{"compound": "CsCl-type LiPd", "space_group": "Pm-3m", "system": "r2SCAN structure", "method": "HSE06 + Boltzmann transport with a constant mean free path", "remark": "the same calculation in r2SCAN missed its lab check", "ordinary weak-field Hall coefficient at 295 K (negative if electron-like) [×10⁻¹⁰ m³/C]": -1.57}
{"compound": "Zr₅GeSb₃", "space_group": "P6₃/mcm", "system": "relaxed using the r2SCAN functional", "method": "LAK + Boltzmann transport with a constant mean free path", "remark": "the same calculation in r2SCAN missed its lab check", "ordinary weak-field Hall coefficient at 295 K (negative if electron-like) (field along a) [×10⁻¹⁰ m³/C]": -18.6, "ordinary weak-field Hall coefficient at 295 K (negative if electron-like) (field along c) [×10⁻¹⁰ m³/C]": -2.41, "ordinary weak-field Hall coefficient at 295 K (negative if electron-like) (averaged over directions) [×10⁻¹⁰ m³/C]": -13.2}
{"compound": "Cs (cesium)", "space_group": "Fm3̄m", "system": "relaxed using the r2SCAN functional", "method": "PBEsol + Boltzmann transport with a constant relaxation time", "remark": "the same calculation in r2SCAN missed its lab check on Hall coefficients for a constant mean free path", "ordinary weak-field Hall coefficient at 295 K (negative if electron-like) [×10⁻¹⁰ m³/C]": -6.81}
{"compound": "LaRuGe₃", "space_group": "I4mm", "system": "relaxed using the r2SCAN functional", "method": "LAK + Boltzmann transport with a constant relaxation time", "remark": "the same calculation in r2SCAN missed its lab check on Hall coefficients for a constant mean free path", "ordinary weak-field Hall coefficient at 295 K (negative if electron-like) (field along a) [×10⁻¹⁰ m³/C]": 1.92, "ordinary weak-field Hall coefficient at 295 K (negative if electron-like) (field along c) [×10⁻¹⁰ m³/C]": 3.49, "ordinary weak-field Hall coefficient at 295 K (negative if electron-like) (averaged over directions) [×10⁻¹⁰ m³/C]": 2.44}
{"compound": "ScNi₂Si₂", "space_group": "I4/mmm", "system": "relaxed using the r2SCAN functional", "method": "LAK + Boltzmann transport with a constant relaxation time", "remark": "the same calculation in r2SCAN missed its lab check on Hall coefficients for a constant mean free path", "ordinary weak-field Hall coefficient at 295 K (negative if electron-like) (field along a) [×10⁻¹⁰ m³/C]": 1.33, "ordinary weak-field Hall coefficient at 295 K (negative if electron-like) (field along c) [×10⁻¹⁰ m³/C]": -1.16, "ordinary weak-field Hall coefficient at 295 K (negative if electron-like) (averaged over directions) [×10⁻¹⁰ m³/C]": 0.497}
{"compound": "Ni3Pb2S2", "space_group": "R-3m", "system": "r2SCAN structure", "method": "r²SCAN + Boltzmann transport with a constant relaxation time", "remark": "this method missed its lab check on Hall coefficients for a constant mean free path", "ordinary weak-field Hall coefficient at 295 K (negative if electron-like) (field along a) [×10⁻¹⁰ m³/C]": -20.6, "ordinary weak-field Hall coefficient at 295 K (negative if electron-like) (field along c) [×10⁻¹⁰ m³/C]": -28.2, "ordinary weak-field Hall coefficient at 295 K (negative if electron-like) (averaged over directions) [×10⁻¹⁰ m³/C]": -23.1}
{"compound": "HfMo2", "space_group": "Fd-3m", "system": "r2SCAN structure", "method": "HSE06 + Boltzmann transport with a constant mean free path", "remark": "the same calculation in r2SCAN missed its lab check", "ordinary weak-field Hall coefficient at 295 K (negative if electron-like) [×10⁻¹⁰ m³/C]": -0.252}
{"compound": "SnMo₆S₈", "space_group": "R3̄", "system": "relaxed using the r2SCAN functional", "method": "PBEsol + Boltzmann transport with a constant mean free path", "remark": "the same calculation in r2SCAN missed its lab check; the mean Hall coefficient's sign depends on the scattering that is assumed", "ordinary weak-field Hall coefficient at 295 K (negative if electron-like) (field along a) [×10⁻¹⁰ m³/C]": -0.909, "ordinary weak-field Hall coefficient at 295 K (negative if electron-like) (field along c) [×10⁻¹⁰ m³/C]": 1.63, "ordinary weak-field Hall coefficient at 295 K (negative if electron-like) (averaged over directions) [×10⁻¹⁰ m³/C]": -0.063}
{"compound": "NbIr", "space_group": "Pmma", "system": "structure optimized with r2SCAN, axes chosen so that a > c > b", "method": "r²SCAN + Boltzmann transport with a constant relaxation time", "remark": "this method missed its lab check on Hall coefficients for a constant mean free path", "ordinary weak-field Hall coefficient at 295 K (negative if electron-like) (field along a) [×10⁻¹⁰ m³/C]": 1.28, "ordinary weak-field Hall coefficient at 295 K (negative if electron-like) (field along b) [×10⁻¹⁰ m³/C]": 1.73, "ordinary weak-field Hall coefficient at 295 K (negative if electron-like) (field along c) [×10⁻¹⁰ m³/C]": 0.913, "ordinary weak-field Hall coefficient at 295 K (negative if electron-like) (averaged over directions) [×10⁻¹⁰ m³/C]": 1.31}
{"compound": "YZnGa", "space_group": "P6₃/mmc", "system": "relaxed using the r2SCAN functional", "method": "r²SCAN + Boltzmann transport with a constant mean free path", "remark": "this method missed its lab check; a component's sign depends on the scattering that is assumed; the bands' parts of the mean Hall coefficient nearly cancel, so unequal scattering could change even its sign", "ordinary weak-field Hall coefficient at 295 K (negative if electron-like) (field along a) [×10⁻¹⁰ m³/C]": 1.10, "ordinary weak-field Hall coefficient at 295 K (negative if electron-like) (field along c) [×10⁻¹⁰ m³/C]": -1.08, "ordinary weak-field Hall coefficient at 295 K (negative if electron-like) (averaged over directions) [×10⁻¹⁰ m³/C]": 0.376}
{"compound": "SrNiSn₃", "space_group": "I4mm", "system": "relaxed using the r2SCAN functional", "method": "LAK + Boltzmann transport with a constant mean free path", "remark": "the same calculation in r2SCAN missed its lab check; a component's sign depends on the scattering that is assumed", "ordinary weak-field Hall coefficient at 295 K (negative if electron-like) (field along a) [×10⁻¹⁰ m³/C]": 1.78, "ordinary weak-field Hall coefficient at 295 K (negative if electron-like) (field along c) [×10⁻¹⁰ m³/C]": 0.232, "ordinary weak-field Hall coefficient at 295 K (negative if electron-like) (averaged over directions) [×10⁻¹⁰ m³/C]": 1.26}
{"compound": "La₁₁Ni₄In₉", "space_group": "Cmmm", "system": "after r2SCAN structural relaxation, unit cell with c < a < b", "method": "PBEsol + Boltzmann transport with a constant relaxation time", "remark": "the same calculation in r2SCAN missed its lab check on Hall coefficients for a constant mean free path; the mean Hall coefficient's sign depends on the scattering that is assumed; may not be converged; so anisotropic that a polycrystal's value can lie far from the mean", "ordinary weak-field Hall coefficient at 295 K (negative if electron-like) (field along a) [×10⁻¹⁰ m³/C]": -7.07, "ordinary weak-field Hall coefficient at 295 K (negative if electron-like) (field along b) [×10⁻¹⁰ m³/C]": -3.43, "ordinary weak-field Hall coefficient at 295 K (negative if electron-like) (field along c) [×10⁻¹⁰ m³/C]": -15.5, "ordinary weak-field Hall coefficient at 295 K (negative if electron-like) (averaged over directions) [×10⁻¹⁰ m³/C]": -8.65}